Crystal	Symmetry	System	Theory	Result
AgVWO6	P-1, No. 2	gap: HSE06, wavelength: 380, thickness: 500	an independent-particle absorption spectrum (r2SCAN, shifted to HSE06's gap)	calculated absorption onset relative to the band gap 0.22 eV; index of refraction at 380 nm 2.83; birefringence value (Δn) at λ = 380 nm 0.674
Sr2CaZnGaAsO4	P4/nmm, No. 129	gap: HSE06, wavelength: 589, thickness: 500	an independent-particle absorption spectrum (r2SCAN, shifted to HSE06's gap)	calculated absorption onset relative to the band gap 0.07 eV; index of refraction at 589 nm 2.48; birefringence value (Δn) at λ = 589 nm 0.116
Ba3CaMgSi2N6	Cc	gap: HSE06, wavelength: 589, thickness: 500	an independent-particle absorption spectrum (r2SCAN, shifted to HSE06's gap)	calculated absorption onset relative to the band gap 0.47 eV; index of refraction at 589 nm 2.35; birefringence value (Δn) at λ = 589 nm 0.033
Ba4SrH4(CN2)3	P4/mbm, No. 127	gap: HSE06, wavelength: 589, thickness: 500	an independent-particle absorption spectrum (r2SCAN, shifted to HSE06's gap)	calculated absorption onset relative to the band gap 0.64 eV; index of refraction at 589 nm 1.96; birefringence value (Δn) at λ = 589 nm 0.168
MgUHf22O24N16	Pm	gap: own, wavelength: 589, thickness: 500	r2SCAN meta-GGA	calculated absorption onset relative to the band gap 0.44 eV; calculated Kane parameter Ep for the transition across the lowest direct bandgap 0.00 eV; index of refraction at 589 nm 2.28; birefringence value (Δn) at λ = 589 nm 0.188
CaBi7V8O32	P1, No. 1	gap: HSE06, wavelength: 589, thickness: 500	an independent-particle absorption spectrum (r2SCAN, shifted to HSE06's gap)	calculated absorption onset relative to the band gap 0.07 eV; index of refraction at 589 nm 2.47; birefringence value (Δn) at λ = 589 nm 0.043